Calculated properties

triclinic Na8Ti8S31 (P1) was studied in DFT-r2SCAN, where its electronic permittivity by r2SCAN equals 6.45.
monoclinic In8Ga3N11 (P21) was studied in DFT-r2SCAN, where its electronic permittivity by r2SCAN equals 7.70.
Within DFT-r2SCAN, orthorhombic sodium metagallate (Pnma) is found to have an electronic permittivity by r2SCAN of 3.00.
tetragonal ordered Mg0.4Cd0.2Zn0.4S (I-4m2) was studied in DFT-r2SCAN, where its electronic permittivity by r2SCAN equals 4.70.
monoclinic Cu2Mg10Zn13Te24 (Pm) was studied in DFT-r2SCAN, where its electronic permittivity by r2SCAN equals 6.79.
Within DFT-r2SCAN, wurtzite-derived β-copper(I) gallium oxide is found to have an electronic permittivity by r2SCAN of 5.69.
AlHfF7 (P21/c) was studied in DFT-r2SCAN, where its electronic permittivity by r2SCAN equals 2.28.
MgNb2O6 (P-3) was studied in DFT-r2SCAN, where its electronic permittivity by r2SCAN equals 4.44.
trigonal MgAlSbTe (P3m1) was studied in DFT-r2SCAN, where its electronic permittivity by r2SCAN equals 7.47.
Within DFT-r2SCAN, monoclinic Y12O12(CN2)4TeSe (P2/m) is found to have an electronic permittivity by r2SCAN of 4.33.
Within DFT-r2SCAN, SnGe25Si14 (P-4) is found to have an electronic permittivity by r2SCAN of 14.13.
Within DFT-r2SCAN, tetragonal NaLiBe3O4 (I41/a) is found to have an electronic permittivity by r2SCAN of 2.76.